DFT results

Calculations on Mg2Ti2Se5 (P21/m) with r2SCAN+rVV10 yield a ρ of 4.74 g/cm³, a formation energy ΔEcp relative to the most competing phases of 89 meV/atom, a cohesive energy per atom of 4.32 eV atom⁻¹ and a total DOS at the Fermi energy of 0.17 per eV per atom. Calculations on NiTi₂Te₅ (P3̄m1) with r2SCAN+rVV10 yield a ρ of 6.62 g/cm³, a formation energy ΔEcp relative to the most competing phases of 65 meV/atom, a cohesive energy per atom of 4.02 eV atom⁻¹ and a total DOS at the Fermi energy of 0.56 per eV per atom. Calculations on Na₃AgPd₂Te₄ (Pmn2₁) with r2SCAN+rVV10 yield a ρ of 5.79 g/cm³, a formation energy ΔEcp relative to the most competing phases of 55 meV/atom and a cohesive energy per atom of 3.17 eV atom⁻¹. With r2SCAN, we obtain for La₃AgO₅ (P6₃/mcm) a ρ of 7.36 g/cm³, a formation energy ΔEcp relative to the most competing phases of 279 meV/atom and a cohesive energy per atom of 6.04 eV atom⁻¹. With r2SCAN+rVV10, we obtain for HgTe (P42/mnm) a ρ of 7.43 g/cm³, a formation energy ΔEcp relative to the most competing phases of 57 meV/atom, a cohesive energy per atom of 1.73 eV atom⁻¹ and a total DOS at the Fermi energy of 0.00 per eV per atom. Measurements on HgTe (F-43m) find a density of 8.17 g/cm³ and a cohesive energy of 295 kJ/mol (heats of formation). Calculations on CoGeS₄ (P1) with r2SCAN+rVV10 yield a ρ of 3.88 g/cm³, a formation energy ΔEcp relative to the most competing phases of 45 meV/atom, a cohesive energy per atom of 3.97 eV atom⁻¹ and a total DOS at the Fermi energy of 0.14 per eV per atom. Calculations on MgHfVN3 (P21/m) with r2SCAN yield a ρ of 7.94 g/cm³, a formation energy ΔEcp relative to the most competing phases of 59 meV/atom, a cohesive energy per atom of 6.03 eV atom⁻¹ and a total DOS at the Fermi energy of 0.16 per eV per atom. With r2SCAN, we obtain for SrZn₂MoN₄ (I4̄2m) a ρ of 5.72 g/cm³, a formation energy ΔEcp relative to the most competing phases of 41 meV/atom and a cohesive energy per atom of 4.26 eV atom⁻¹. Calculations on Li₂Ca₂NdYF₁₂ (P1) with r2SCAN0 yield a ρ of 4.25 g/cm³ and a formation energy ΔEcp relative to the most competing phases of 21 meV/atom. With r2SCAN, we obtain for NiGa (P6/mmm) a ρ of 7.69 g/cm³, a cohesive energy per atom of 4.15 eV atom⁻¹ and a total DOS at the Fermi energy of 0.365 per eV per atom. With r2SCAN+rVV10, we obtain for Sr₃ZrSe₅ (C2/m) a ρ of 4.39 g/cm³, a formation energy ΔEcp relative to the most competing phases of 43 meV/atom and a cohesive energy per atom of 4.89 eV atom⁻¹. With r2SCAN, we obtain for Cu₂ZnGe₂ (P3̄m1) a ρ of 6.91 g/cm³, a formation energy ΔEcp relative to the most competing phases of 234 meV/atom, a cohesive energy per atom of 3.22 eV atom⁻¹ and a total DOS at the Fermi energy of 0.27 per eV per atom. Calculations on Cu2BeO4 (I41/amd) with r2SCAN yield a ρ of 5.00 g/cm³ and a cohesive energy per atom of 4.44 eV atom⁻¹. Calculations on La₅CeTh₉ (P3m1) with r2SCAN+rVV10 yield a ρ of 10.06 g/cm³, a formation energy ΔEcp relative to the most competing phases of 34 meV/atom, a cohesive energy per atom of 5.48 eV atom⁻¹ and a total DOS at the Fermi energy of 1.38 per eV per atom. Calculations on BeGa₂O₄ (Fd3̄m) with r2SCAN yield a ρ of 5.62 g/cm³ and a cohesive energy per atom of 5.22 eV atom⁻¹. Calculations on Ba5SrAuScHf2Ti2O18 (Cm) with r2SCAN yield a ρ of 6.89 g/cm³, a formation energy ΔEcp relative to the most competing phases of 35 meV/atom and a cohesive energy per atom of 6.19 eV atom⁻¹. With r2SCAN, we obtain for Sc₂OH₄ (R3m) a ρ of 3.17 g/cm³, a formation energy ΔEcp relative to the most competing phases of 80 meV/atom and a cohesive energy per atom of 4.19 eV atom⁻¹. Calculations on LiSc₄AlSe₈ (F4̄3m) with r2SCAN yield a ρ of 4.20 g/cm³, a formation energy ΔEcp relative to the most competing phases of 25 meV/atom and a cohesive energy per atom of 4.71 eV atom⁻¹. With r2SCAN, we obtain for RbNdTa₂O₆ (P1̄) a ρ of 6.88 g/cm³, a formation energy ΔEcp relative to the most competing phases of 80 meV/atom and a total DOS at the Fermi energy of 0.13 per eV per atom. Calculations on RuAu₃P₃ (Pmn2₁) with r2SCAN+rVV10 yield a ρ of 11.38 g/cm³, a formation energy ΔEcp relative to the most competing phases of 194 meV/atom, a cohesive energy per atom of 4.27 eV atom⁻¹ and a total DOS at the Fermi energy of 0.33 per eV per atom. Calculations on GeC (P2₁/m) with r2SCAN+rVV10 yield a ρ of 4.31 g/cm³, a cohesive energy per atom of 5.78 eV atom⁻¹ and a total DOS at the Fermi energy of 0.005 per eV per atom. Calculations on ZrRh4In3 (I4/mmm) with r2SCAN yield a ρ of 10.54 g/cm³, a formation energy ΔEcp relative to the most competing phases of -2 meV/atom, a cohesive energy per atom of 5.02 eV atom⁻¹ and a total DOS at the Fermi energy of 0.41 per eV per atom. Calculations on Mn₃B (I4̄) with r2SCAN yield a ρ of 7.15 g/cm³, a cohesive energy per atom of 4.12 eV atom⁻¹ and a total DOS at the Fermi energy of 0.464 per eV per atom. With r2SCAN+rVV10, we obtain for Ag₃AlP₂ (P2₁) a ρ of 6.11 g/cm³, a formation energy ΔEcp relative to the most competing phases of 74 meV/atom, a cohesive energy per atom of 3.57 eV atom⁻¹ and a total DOS at the Fermi energy of 0.13 per eV per atom.